Task: estimate the PBEsol+U result for rhombohedral ZnMn₂SnO₆ (R3) (ferromagnetically ordered).
Answer: largest single-site spin moment (m_max) 4.449 Bohr magnetons

Q: What does rev-vdW-DF2 give for SrGe2P2 (R-3m) (-0.75% uniaxial strain along [0001])?
A: The cell volume per atom is 22.1 Å³ per atom.